DFT-HSE06 run on K₂S₃ (Cmc2₁, #36) finished: calculated band-gap energy = 2.4 eV
r²SCANh run on Mg₂Sn₂AsP₃ (C2, #5) finished: calculated band-gap energy = 2.1 eV
TASK run on ZnAlSbS (R3m, #160) finished: calculated band-gap energy = 0.9 eV
G0W0 with spin-orbit coupling run on LiSnBr3 (R3c) finished: calculated band-gap energy = 4.8 eV